First-principles data

* MoTiS₃Se (#156), Bi_Ti center, 1/4 substitution: r²SCAN+D3(BJ) DOS near E_F (about ±0.4 eV) 0.257 states/eV per atom
* Mo₈ZrHf₃ (#160), V_Hf⁰ center (next to 3 Hf, 12 Mo and 1 Zr), 36-atom supercell, referenced to the pure elements: PET-OMAD-S (machine-learned potential) defect formation energy 4.96 eV
* SnTiS₃Se (#156), Ti-site vanadium, 1/4 substitution: SevenNet-0 (machine-learned potential) (remark: doubtful: it includes the strain energy of another functional's geometry) substitution energy 1.52 eV
* Ga₅P₂AsSb₂ (#8), V_P⁰ center (site 1 of 2), simulation box of 30 atoms: DFT (PBEsol) average outward relaxation of the first-neighbor shell around the defect -0.214 Å, maximum host-atom displacement Δr_max 0.977 Å
* Si₂GeSn (#160): DFT (PBEsol) V/N 24.0 Å³ per atom
* Al₁₂MoWZr₂ (#47): DFT (PBEsol) calculated E_g 0.00 eV
* SnGeTe2 (Pmn21): PET-MAD-S 1.6 (machine-learned potential) (remark: doubtful: it includes the strain energy of another functional's geometry) formation energy per atom -0.13 eV per atom
* TlMo₃Te₃ (#176), Se_Te center, doped with 16.7% selenium: DFT (PBE) cell parameter a 9.669 Å, c lattice constant 4.592 Å, average distance from the dopant site to its 4 nearest neighbors 2.675 Å, lattice volume change on a per-atom basis -1.603 %